Q: What does DFT-PBE give for Pt substituting for Ni (site 2 of 2) in CoNi3Si8 (Pmmm) (1 in 6)?
A: The DOS near E_F (about ±0.4 eV) is 0.184 states/eV per atom.

Q: What does LAK give for the neutral point defect Va_Ni (4-fold site) in Ni2P (dinickel phosphide) (P-62m) (27-atom host supercell)?
A: The DOS near E_F (about ±0.4 eV) is 0.489 states/eV per atom.

Task: estimate the DFT-PBE result for the neutral point defect H_i in WMoC (I-4m2) (30-atom host supercell).
Answer: DOS near E_F (about ±0.4 eV) 0.422 states/eV per atom

Task: estimate the DFT-PBEsol result for TaW3Se8 (Pmm2).
Answer: DOS near E_F (about ±0.4 eV) 0.260 states/eV per atom